formula	case	method	remark	result
hydroxylated bixbyite In2O3(111) (3.4 bridging OH nm⁻²)	reaction O-H* + GaEt3 → O-GaEt2* + C2H6 (first ligand exchange), in-plane supercell area 1.78 nm²	r2SCAN+rVV10	not checked against measurements	adsorption energy of the reactant before it reacts (negative values mean binding) -1.63 eV; reaction energy ΔE, separated reactants → separated products -2.17 eV; overall reaction energy at the best site found, separated reactants to separated products -2.28 eV; product-complex energy relative to the separated reactants (products adsorbed, not yet desorbed) -2.49 eV; product desorption energy 0.32 eV
Si(100)-(2×1) with one Si–OH and one Si–H on every dimer (same-side OH ordering along the row)	reaction O-H* + SiH(NMe2)3 → O-SiH(NMe2)2* + HNMe2 (first ligand exchange), A_cell = 1.18 nm²	rev-vdW-DF2//r2SCAN+rVV10	not checked against measurements	ΔE_ads of the pre-reaction complex (negative when bound) -0.78 eV; overall reaction energy ΔE (isolated reactants → isolated products) -1.14 eV; reaction energy ΔE at the best site sampled, with reactants and products at infinite separation -1.19 eV; reaction energy ΔE from non-interacting reactants to adsorbed products, desorption not included -1.57 eV; gaseous product desorption energy 0.42 eV
pristine MgO(100)	etch step *MgBr + HBr(g) → *MgBr-Br + H (on 1 O) (HBr splitting its H-Br bond; once the site has reacted with 1 HBr), A_cell = 1.41 nm²	rev-vdW-DF2//r2SCAN+rVV10	not checked against measurements	ΔE_ads prior to reaction (< 0 when bound) -0.67 eV
OH-terminated amorphous SiO2 (4.1 OH/nm²)	reaction O-H* + Sn(NMe2)4 → O-Sn(NMe2)3* + HNMe2 (first ligand exchange), in-plane supercell area 1.45 nm²	r2SCAN+rVV10	not checked against measurements; one patch of a glass that a learned potential made	adsorption energy of the reactant before it reacts (negative values mean binding) -1.62 eV; reaction energy ΔE, separated reactants → separated products -1.55 eV; overall reaction energy at the best site found, separated reactants to separated products -1.64 eV; product-complex energy relative to the separated reactants (products adsorbed, not yet desorbed) -2.06 eV; product desorption energy 0.52 eV
clean Si(001) 2×1	reaction Ge2H6(g) → Ge2H5* + H* (dissociative adsorption) at the two atoms of one dimer (bare Ge and bare Ge), in-plane supercell area 2.36 nm²	r2SCAN+rVV10	not checked against measurements	adsorption energy of the reactant before it reacts (negative values mean binding) -0.71 eV; reaction energy from separated reactants to product -2.14 eV
clean Si(001)-(2×1) with a single subsurface P dopant atom just under the site	reaction GeH4(g) → GeH3* + H* (dissociative adsorption) at the two atoms of one dimer (bare Si and bare Si), in-plane supercell area 2.36 nm²	HSE06-D3(BJ)//r2SCAN+rVV10	not checked against measurements; its electronic state is in doubt	adsorption energy of the reactant before it reacts (negative values mean binding) -0.54 eV; reaction energy from separated reactants to product -2.57 eV
clean Si(001) 2×1	reaction SiH2Cl2(g) → SiHCl2* + H* (dissociative adsorption; SiHCl2 goes to the C atom and H to the Si atom) at the two atoms of one dimer (bare Si and bare C), in-plane supercell area 2.36 nm²	RPBE//r2SCAN+rVV10	not checked against measurements	adsorption energy of the reactant before it reacts (negative values mean binding) 0.31 eV; reaction energy from separated reactants to product -1.61 eV
adsorbate-free GaP(110)	reaction PH3(g) → PH2* + H* (dissociative adsorption; PH2 goes to the Ga atom and H to the P atom) at two bonded surface atoms (bare Ga and bare P), A_cell = 1.25 nm²	HSE06-D3(BJ)//r2SCAN+rVV10	not checked against measurements	ΔE_ads of the pre-reaction complex (negative when bound) -1.01 eV; reaction energy ΔE (separated reactants → product) -1.00 eV
bare GaAs(001)-β2(2×4)	reaction Ga(C2H5)3(g) → Ga(C2H5)2* + C2H5* (dissociative adsorption) at the two atoms of one dimer (bare As and bare As), upper dimer, 2.55 nm² supercell	r2SCAN+rVV10	not checked against measurements	adsorption energy of the reactant before it reacts (negative values mean binding) -0.93 eV; reaction energy from separated reactants to product -1.69 eV
GaN(0001), with three F for every four top Ga atoms	etch step *GaF + HF(g) → *GaF-F + H (on 1 N) (HF splitting its H-F bond), starting geometry around one N atom: N-Ga bonds of 1.95, 1.95, 1.95 and 1.97 Å, in a cell of 1.05 nm²	HSE06-D3(BJ)//r2SCAN+rVV10	not checked against measurements; the polar slab has an unscreened field	ΔE_ads before reaction (negative if bound) -1.03 eV; reaction energy relative to the separated reactants -0.34 eV
unpassivated β-Si3N4 (0001) surface	etch step CH3F(g) → CH3 (on 1 N) + F (on 1 Si) (CH3F breaking its C-F bond), A_cell = 1.50 nm²	r2SCAN+rVV10	not checked against measurements; the surface is metastable, as it has a lower form	ΔE_ads prior to reaction (< 0 when bound) -1.23 eV; product energy relative to the separated reactants -4.51 eV
clean Ge(001)-2×1, strained by +1.5% in its plane	reaction SiH2Cl2(g) → SiHCl2* + H* (dissociative adsorption) at the two atoms of one dimer (bare Ge and bare Ge), 2.64 nm² cell	RPBE//r2SCAN+rVV10	not checked against measurements	adsorption energy of the reactant before it reacts (negative values mean binding) 0.39 eV; reaction energy from separated reactants to product -0.83 eV
α-AlF3(01-12) with one added AlF3 unit	ligand transfer F* + Hacac → acac* + HF, which hands acac to the added Al atom (originally bonded to 5 F), 1.92 nm² cell	HSE06-D3(BJ)//r2SCAN+rVV10	not checked against measurements	ΔE_ads before reaction (negative if bound) -2.15 eV; overall reaction energy, separated reactants to separated products -0.63 eV; final-state energy before desorption, relative to the separated reactants -1.33 eV; E_des of the gaseous product 0.69 eV; net reaction energy including product desorption, relative to the separated reactants, for the lowest-energy surface form found -0.67 eV
bare TiO2-terminated tetragonal SrTiO3(001)	etch step *Ti + *OH + HF(g) → *Ti-F + H2O(g) (HF turning OH into H2O, with its F going to Ti; once the site has reacted with 1 HF), 1.21 nm² slab cell	HSE06-D3(BJ)//r2SCAN+rVV10	not checked against measurements	ΔE_ads before reaction (negative if bound) -0.93 eV; overall reaction energy, separated reactants to separated products -0.47 eV; final-state energy before desorption, relative to the separated reactants -1.05 eV; E_des of the gaseous product 0.58 eV
unmodified (-111) face of monoclinic-phase HfO2	ligand transfer O* + COF2 → O-COF* + F*, which hands F to a top Hf atom (originally bonded to 6 O), 1.31 nm² slab cell	RPBE//r2SCAN+rVV10	not checked against measurements	ΔE_ads before reaction (negative if bound) 0.03 eV; reaction energy relative to the separated reactants -1.79 eV
hydroxylated β-Ga2O3(010), with 5.8 terminal OH and 5.8 bridging OH per nm²	etch step HBr(g) → Br (on 1 Ga) + H (on 1 OH) (HBr splitting its H-Br bond, starting over Ga and O), A_cell = 1.37 nm²	RPBE//r2SCAN+rVV10	not checked against measurements	ΔE_ads prior to reaction (< 0 when bound) 0.20 eV; product energy relative to the separated reactants -0.32 eV; energy of the same dissociation (from the separated reactants to its lowest product found, which may be bonded otherwise than in the equation) -0.50 eV
NH2/H-terminated AlN(10-10), with one NH2 per surface Al and one H per surface N	reaction N-AlCl2* + H → N-AlCl* + HCl (ligand's removal by a hydrogen atom; following N-H* + AlCl3 → N-AlCl2* + HCl; the grafted Al is bonded to one N and two NH2 of the surface), in-plane supercell area 0.93 nm²	ωB97M-V//r2SCAN+rVV10	not checked against measurements	adsorption energy of the reactant before it reacts (negative values mean binding) 0.03 eV; reaction energy ΔE, separated reactants → separated products 1.10 eV; product-complex energy relative to the separated reactants (products adsorbed, not yet desorbed) 0.95 eV; product desorption energy 0.15 eV
Rh(111) clean surface	reaction Ru(dmbd)(CO)3 → Ru(dmbd)(CO)2* + CO* (dissociative adsorption; dmbd = 2,3-dimethylbutadiene), in-plane supercell area 0.99 nm²	RPBE//r2SCAN+rVV10	not checked against measurements; its electronic state is in doubt; r2SCAN+rVV10's magnetism here may be an artefact	adsorption energy of the reactant before it reacts (negative values mean binding) -0.55 eV; reaction energy from separated reactants to product -0.79 eV; reaction energy relative to the separated reactants, product at the best site found -1.61 eV
a-HfF4	ligand transfer F* + Si(CH3)4 → CH3* + SiF(CH3)3, which hands CH3 to a top Hf atom (originally bonded to 6 F), 1.39 nm² slab cell	r2SCAN+rVV10	not checked against measurements; one site of one small amorphous model	ΔE_ads before reaction (negative if bound) -0.53 eV; overall reaction energy, separated reactants to separated products 0.67 eV; final-state energy before desorption, relative to the separated reactants -0.36 eV; E_des of the gaseous product 1.03 eV
α-Al2O3(0001), hydroxylated, 15.3 bridging OH groups/nm²	reaction O-H* + SiMe3(OMe) → O-SiMe3* + MeOH (first ligand exchange), in-plane supercell area 1.37 nm²	r2SCAN+rVV10	not checked against measurements	adsorption energy of the reactant before it reacts (negative values mean binding) -0.73 eV; reaction energy ΔE, separated reactants → separated products 1.58 eV; overall reaction energy at the best site found, separated reactants to separated products -0.04 eV; product-complex energy relative to the separated reactants (products adsorbed, not yet desorbed) 0.84 eV; product desorption energy 0.74 eV
amorphous InGaZnO4 surface with 6.9 OH nm⁻²	etch step HF(g) → F (on 1 In) + H (on 1 O) (HF splitting its H-F bond, starting over Zn and O), 1.16 nm² slab cell	r2SCAN+rVV10	not checked against measurements; one patch of a glass that a learned potential made; the surface is metastable, as it has a lower form	ΔE_ads before reaction (negative if bound) -0.82 eV; reaction energy relative to the separated reactants -0.89 eV
bare Cu2O(111)	ligand transfer O* + SOCl2 → O-SOCl* + Cl*, which hands Cl to a top Cu atom (originally bonded to 1 O), 1.24 nm² cell	rev-vdW-DF2//r2SCAN+rVV10	not checked against measurements	ΔE_ads before reaction (negative if bound) -0.83 eV; reaction energy relative to the separated reactants -2.42 eV